Computed values

AlN, Hf–Li defect pair (Hf_Al–Li_Al), charge +1, spin 1, about Cs symmetry, nucleus: Al with 4 N at 1.87 to 1.89 Å, 1.89 Å from the atom with the most spin, mean of 2 alike, the higher in isotropic coupling's size of 2 such / r2SCAN on HSE06 geometries (remark: the isotropic part lacks core polarization) / ²⁷Al Fermi contact coupling A_iso: -14.1 MHz / ²⁷Al dipolar hyperfine coupling b (A∥ = a_iso + 2b): 0.43 MHz
α-Al2O3, Ir dopant on an Al site (Ir_Al), charge -1, spin 1/2, about C1 symmetry, nucleus: Al with 6 O at 1.82 to 2.03 Å, 2.75 Å from the atom with the most spin / DD-PBE0 on HSE06 geometries (remark: the isotropic part lacks core polarization) / ²⁷Al Fermi contact coupling A_iso: -6.10 MHz / ²⁷Al dipolar hyperfine coupling b (A∥ = a_iso + 2b): 0.72 MHz
ZrSiO4 (I41/amd), Al dopant on a Si site (Al_Si), charge +1, spin 1, about C2 symmetry, nucleus: Al with 4 O at 1.68 to 1.79 Å, part of the defect, 1.79 Å from the atom with the most spin / DD-PBE0 on HSE06 geometries (remark: a lower, rearranged state exists; the isotropic part lacks core polarization) / ²⁷Al Fermi contact coupling A_iso: -22.5 MHz / ²⁷Al dipolar hyperfine coupling b (A∥ = a_iso + 2b): 0.82 MHz
4H-SiC (P63mc), Al on Si's site next to vanadium (V, which isn't a vacancy) on Si's site, 4H polytype, charge -1, spin 1/2, on the hexagonal site of Si and the quasi-cubic site of Si, about Cs symmetry, nucleus: Al with 4 C at 1.97 to 2.00 Å, part of the defect, 3.09 Å from the atom with the most spin / r2SCAN on HSE06 geometries (remark: the isotropic part lacks core polarization) / ²⁷Al Fermi contact coupling A_iso: -2.17 MHz / ²⁷Al dipolar hyperfine coupling b (A∥ = a_iso + 2b): -0.82 MHz
ordered Hf0.5Zr0.5O2 (Pc), Al–F defect pair (Al_Zr–F_O), polar orthorhombic phase, Hf and Zr in alternate (001) planes, charge -1, spin 1/2, on the O site with 1 Hf and 2 Zr at a mean 2.11 Å, about C1 symmetry, nucleus: Al with 5 O at 1.90 to 1.98 Å and 1 F at 1.93 Å, part of the defect, 3.95 Å from the atom with the most spin / r2SCAN on HSE06 geometries (remark: the isotropic part lacks core polarization) / ²⁷Al Fermi contact coupling A_iso: -0.37 MHz / ²⁷Al dipolar hyperfine coupling b (A∥ = a_iso + 2b): -0.26 MHz